[RPBE] Os₃Ag/Os(0001) under −1% strain at 265 °C and 1000 Pa (remark: counted from water less hydrogen): energy of O(ads) = -0.34 eV
[a learned potential, on a structure that the potential relaxed and DFT didn't] NiRhSi2 in P21/c: MLIP-relaxed volume (no DFT relaxation) = 12.78 A^3/atom, energy of formation ΔE_f from a machine-learned interatomic potential at the geometry optimized with that potential rather than DFT = -0.641 eV/atom, ΔE_MLIP vs. competing phases (MLIP-relaxed, not DFT-relaxed) = 13 meV atom⁻¹
[r2SCAN+rVV10] barium gold oxide (BaAu₂O₄) in Cmmm, (021) facet: surface formation energy = 0.48 J m-2
[VASP (PBEsol with hybrid band edges)] GeO2, doped with 10^15.6 cm⁻³ Al, grown at 1300 °C with anion share 1 and 10^−2.5 bar of hydrogen, annealed at 700 °C (remark: hydrogen from H2 or its compound with the anion, whichever gives it the lower chemical potential): acceptor level E_A = 0.313 eV
[r2SCAN meta-GGA] yttrium tin fluoride (YSnF₇) in P2₁/c: net magnetic moment μ = 0.00 Bohr magnetons per atom
[our DFT code (r2SCAN)] WS₂ containing 10^20.7 Nb atoms/cm³, grown at 1100 °C and anion richness 0.8 (0 = anion-poor, 1 = anion-rich): log10 of the free hole concentration p in cm⁻³ = 20.70, supersaturation Δμ = -0.133 eV
[HSE06 hybrid DFT] Nd₂P₂SeS in P1̄ (remark: 4f levels left out): theoretical energy gap = 0.85 eV
[r2SCAN meta-GGA] zirconium thallium carbide (Zr₃Tl₂C₂) in R3̄m: V/N = 17.9 A^3/atom
[derived from our DFT code (HSE06), and from the study of doping limits (r2SCAN, against HSE06's band edges)] Ca2H3Br in P-3m1: Fermi energy range ΔE_F between the two doping limits = 0.96 eV
[r2SCAN meta-GGA] calcium copper silicide (CaCuSi) in P6₃/mmc: ρ = 3.63 g/cm^3, atomisation energy per atom = 3.97 eV/atom, N(E_F) = 0.809 per eV per atom
[DFT (PBE)] AcOs intermetallic in Cmcm, (010) facet: surface formation energy = 0.48 J m-2
[DFT (PBEsol)] Pr₂O₂Te in I4/mmm: ΔE(f → empty bands) in the Hubbard-I limit = 4.9 eV
[r2SCAN meta-GGA] calcium nickel silicide (CaNi₂Si₂) in I4/mmm: decomposition energy (negative if stable) = 146 meV atom⁻¹, atomisation energy per atom = 4.65 eV/atom, N(E_F) = 0.46 per eV per atom
[r2SCAN+rVV10] NaSr₆N₃I₄ in R3̄m: formation energy per atom = -1.35 eV/atom
[r2SCAN+rVV10] sodium lanthanum selenide (NaLaSe₂) in R3̄m: theoretical energy gap = 2.44 eV
[r2SCAN+U, at the ground state's structure] cesium barium fluoride (CsBaF₃) in Pnma: estimated depth of the Eu²⁺ 5d level below the conduction band minimum = -0.22 eV
[DFT (PBE)] RbPt₂ intermetallic in Fd3̄m, (111) facet: E_vac − E_F = 2.33 eV
[r2SCAN meta-GGA] cesium strontium rhodium germanide (CsSrRh₄Ge₄) in P4/mmm: net magnetic moment μ = 0.00 Bohr magnetons per atom
[r2SCAN meta-GGA] yttrium platinum thallium phosphide (YPt₂TlP₂) in P3̄m1: net magnetic moment μ = 0.00 Bohr magnetons per atom
[HSE06 hybrid DFT] cubic perovskite SrHfS₃: theoretical E_g (direct) = 1.99 eV
[DFT (PBE)] lutetium nickel silicide (Lu₂NiSi) in Amm2: net magnetic moment μ = 0.00 Bohr magnetons per atom
[r2SCAN+rVV10] CaPtBe in I41md, (103) surface: surface formation energy = 1.27 J m-2
[r2SCAN meta-GGA] yttrium nickel germanide (YNi₄Ge₂) in P4₂/mnm: V/N = 13.9 A^3/atom
[VASP (PBEsol)] GaSb grown in a hydrogen ambient (10^−2 bar, 625 °C, anion share 0.72) with Zn at a doping level of 10^19.35 cm⁻³ and given a post-growth anneal at 450 °C (remark: in holes, at the solubility limit): common logarithm of the doping limit per cubic centimetre = 20.70